Within r²SCAN+rVV10, Mn2TiSe3 (Pm) is found to have a net magnetic moment μ of 0.00 μB/atom.
La5AuZn4 (P4/mmm) was studied in DFT (r2SCAN), where its net magnetic moment μ equals 0.00 μB/atom.
V4OF11 (C2) was studied in r²SCAN+U, where its net magnetic moment μ equals 0.06 μB/atom.
Nb2Co2Zn (P4/mbm) was studied in DFT (r2SCAN), where its net magnetic moment μ equals 0.00 μB/atom.
Within r²SCAN+U, Eu2AmMoO6 (P-1) is found to have a net magnetic moment μ of 2.10 μB/atom.
MgPtAsO6 (P-31c) was studied in DFT (r2SCAN), where its net magnetic moment μ equals 0.11 μB/atom.
Within r²SCAN+rVV10, La6PtAs2S3 (C2/m) is found to have a net magnetic moment μ of 0.04 μB/atom.
Within DFT (r2SCAN), Mg4TiAu5 (Pmmm) is found to have a net magnetic moment μ of 0.00 μB/atom.
Within DFT (r2SCAN), Ti6InGa2 (P42/mnm) is found to have a net magnetic moment μ of 0.00 μB/atom.
Cs2NpO2Br4 (C2/m) was studied in r²SCAN+rVV10, where its net magnetic moment μ equals 0.00 μB/atom.
Within DFT (r2SCAN), Sr6MgIn5 (Immm) is found to have a net magnetic moment μ of 0.00 μB/atom.
La2CoPtN (P4/mmm) was studied in DFT (r2SCAN), where its net magnetic moment μ equals 0.00 μB/atom.
FeRhAu (Cmcm) was studied in DFT (r2SCAN), where its net magnetic moment μ equals 1.38 μB/atom.
Cs2KUBr6 (Fm-3m) was studied in r²SCAN+U, where its net magnetic moment μ equals 0.30 μB/atom.
Within DFT (r2SCAN), LiMnSb (P4/nmm) is found to have a net magnetic moment μ of 0.00 μB/atom.
Within DFT (r2SCAN), berthierite (FeSb2S4) is found to have a net magnetic moment μ of 0.00 μB/atom.
Within DFT (r2SCAN), Li3ScTi2S6 (P-1) is found to have a net magnetic moment μ of 0.00 μB/atom.
Within DFT (r2SCAN), Sr4InGe (C2/c) is found to have a net magnetic moment μ of 0.02 μB/atom.
Within DFT (r2SCAN), CoRuAlGe (F-43m) is found to have a net magnetic moment μ of 0.00 μB/atom.
Within DFT (r2SCAN), Na2TlCaF8 (Pmmm) is found to have a net magnetic moment μ of 0.08 μB/atom.
Ti3Co4In (P4/mmm) was studied in DFT (r2SCAN), where its net magnetic moment μ equals 0.38 μB/atom.
Within r²SCAN+U, Ca2La2CuTi3O12 (P4/mmm) is found to have a net magnetic moment μ of 0.00 μB/atom.
Within DFT (r2SCAN), Sc3P2 (Pnma) is found to have a net magnetic moment μ of 0.17 μB/atom.
Within DFT (r2SCAN), K6CdF12 (R-3) is found to have a net magnetic moment μ of 0.21 μB/atom.